Calculated properties

crystal; space group; method; computed band gap [eV]
Li(N2H4)2(BH4); Pca21; r2SCAN+rVV10; 6.00
PbBrF; P4/nmm; HSE06; 3.52
K2Cu2ThSe4 (potassium copper thorium selenide); C2/m; HSE06; 1.55
C22H24O2; P-1; r2SCAN+rVV10; 2.37
K2ZnGe2O6; C2221; HSE06; 4.80
MnCr2Se6 (manganese chromium selenide); C2/m; HSE06; 0.00
Gd2GaSbO7; Imma; HSE06; 4.23
Ba2La2MnW2O12; R-3m; HSE06; 2.49
Cs2Na2TiTe4 (cesium sodium titanium telluride); C222; HSE06; 2.07
LuSeAt; Pmmn; HSE06; 2.70
NiAl2S4; P4122; HSE06; 2.68
Ba-Sr-Pd compound Ba2Sr3Pd2; C2/m; r²SCAN; 0.00